First-principles data

crystal & space group & theory & remark & result \\
\hline
cubic HfB$_{12}$(100) grown on fcc Cu(100), coincidence cell 3 & - & r2SCAN+rVV10 & - & work of separation 3.55 J/m²; shortest distance across 2.12 Å; contact potential 0.0111 eV \\
Au(111) on top of rhombohedral perovskite-type LaAlO$_3$(10$\bar{1}$0) & - & r2SCAN+rVV10 & - & spacing 1.93 Å \\
α-Ga(111) grown on 1T-PdTe$_2$(0001) & - & r2SCAN+rVV10 & - & work of separation 1.04 J/m²; shortest distance across 2.65 Å; contact potential -0.415 eV \\
α2-Ti$_3$Al(10$\bar{1}$0) grown on hexagonal BeO(11$\bar{2}$0) & - & r2SCAN+rVV10 & - & shortest distance across 2.12 Å; interface dipole 0.223 eV \\
tetragonal BaTe$_3$(100) contacted by fcc Au(111) & - & r2SCAN+rVV10 with HSE06 band edges & this method failed a lab check: a barrier's change between two metals on one substrate & electron barrier 0.480 eV; hole barrier 0.902 eV \\
LuCoC$_2$ & No. 38 & r2SCAN+rVV10 & - & volume 11.2 Å³ per atom \\
fcc Pb(100) grown on rhombohedral Bi(01$\bar{1}$2), coincidence cell 3 & - & r2SCAN+rVV10 & - & work of separation 0.705 J/m²; shortest distance across 3.28 Å; contact potential -0.211 eV \\
Fm-3m PaN(111) on I41/amd YPO4(100) & - & r2SCAN+rVV10 with HSE06 band edges & this method failed a lab check: a barrier's change between two metals on one substrate & electron barrier 2.60 eV; hole barrier 5.27 eV \\
ZrNCl/GeS heterobilayer & - & r2SCAN+rVV10 & - & binding energy 13.8 meV/Å²; spacing 3.31 Å; interface dipole -0.112 eV \\
SrZnO$_2$ & No. 152 & DFT-r2SCAN & - & work of adhesion to Ag(111) by r2SCAN 0.67 J/m²; energy of the interface with Ag(111) by r2SCAN 1.20 J/m²; wetting ratio with Ag(111) by r2SCAN 0.37 \\
ML ZrS$_2$ on a HfTe$_2$ electrode & - & r2SCAN+rVV10 & - & unrelaxed work of separation 0.238 J/m²; spacing 3.46 Å; work function of the contact 4.89 eV; change of vacuum level on adding the sheet 0.432 eV \\
fcc Pd(100) grown on cubic SrTiO$_3$(100) & - & r2SCAN+rVV10 & - & shortest distance across 2.15 Å; interface dipole 0.692 eV \\
amorphous HfSiO4 on 4H-SiC & - & r2SCAN with hybrid band edges & a learned potential made the glass; this method failed a lab check: barrier for electrons & electron barrier 1.56 eV \\
Er$_2$MgSi$_2$ & No. 127 & DFT-r2SCAN & - & shear modulus 68 GPa; Young's modulus 162 GPa \\
tetragonal Rb$_2$CaH$_4$(001) grown on tetragonal CuGaS$_2$(110) & - & r2SCAN+rVV10 & - & work of separation 0.452 J/m²; shortest distance across 1.58 Å; interface dipole -1.60 eV \\
tetragonal TeO$_2$(101)/α-SeO$_2$(100) heterointerface & - & r2SCAN+rVV10 with HSE06 band edges & - & valence offset (film less substrate) 2.31 eV; conduction offset (film less substrate) 1.42 eV \\
R3c BiAlO3(11-20) on Pm-3m Na3OCl(110), fit 2 & - & r2SCAN+rVV10 & - & work of separation 1.29 J/m²; shortest distance across 2.07 Å; interface dipole 2.02 eV \\
Cmc21 WP2(021) on Fm-3m Au(111) & - & r2SCAN+rVV10 & - & work of separation 1.73 J/m²; shortest distance across 2.33 Å; contact potential 0.0133 eV \\
ordered AgIn$_{0.5}$Ga$_{0.5}$Se$_2$ & No. 82 & DFT-r2SCAN & - & strain at the best match to Ge(001) that keeps its symmetry 6.7 %; smallest cell that fits Ge(001) within 2% 145 Å²; strain at the best simple match to Ge(001) that keeps its symmetry 6.68 %; strain at the best simple match to Ge(001) 6.7 % \\
RuAl(110) on top of rock salt-type VC(001) & - & r2SCAN+rVV10 & - & work of separation 3.27 J/m²; work of adhesion (at most twice the metal's surface energy) 3.27 J/m²; contact angle 77.8 degrees; spacing 1.91 Å \\
cubic ZnFe$_2$O$_4$(111)/hexagonal AlN(10$\bar{1}$0) heterointerface & - & r2SCAN+rVV10 with HSE06 band edges & - & valence offset (film less substrate) -0.329 eV; conduction offset (film less substrate) -3.09 eV \\
MoNi$_9$Ga$_2$ & No. 123 & DFT-r2SCAN & - & work of adhesion to MgO(001) by r2SCAN 0.67 J/m²; wetting ratio with MgO(001) by r2SCAN 0.16 \\
tetragonal HfO$_2$(001)/rhombohedral NaYS$_2$(10$\bar{1}$4) heterointerface & - & r2SCAN+rVV10 with HSE06 band edges & - & valence offset (film less substrate) -2.66 eV; conduction offset (film less substrate) 0.468 eV \\
fcc Au(111) grown on fcc Cu(110), coincidence cell 4 & - & r2SCAN+rVV10 & - & work of separation 2.97 J/m²; shortest distance across 2.56 Å; contact potential 0.732 eV \\